Computed values

[MS-PBEl] WCo (space group #51) (remark: doubtful: it includes the strain energy of another functional's geometry): formation enthalpy = 0.08 eV per atom